DFT results

* Mo₃Hf₃C₂N₄ (P-3m1), at a pressure of 20 GPa: PBE DOS within ~0.4 eV of EF 0.418 states/eV per atom
* BiIn₂Pt₈ (P4/mmm): PW91 DOS within ~0.4 eV of EF 0.496 states/eV per atom
* NbSiC₂ (P3m1), biaxial ε∥ = -1.6%, (0001) plane: PBE DOS within ~0.4 eV of EF 0.386 states/eV per atom, energy relative to the unstrained structure 7.600 meV atom⁻¹, mean in-plane stress (negative in compression) -6.162 GPa
* orthorhombic Ni₂Ge, biaxial ε∥ = +1.5%, (010) plane: PBE DOS within ~0.4 eV of EF 0.490 states/eV per atom, energy relative to the unstrained structure 2.991 meV atom⁻¹, mean in-plane stress (negative in compression) 2.726 GPa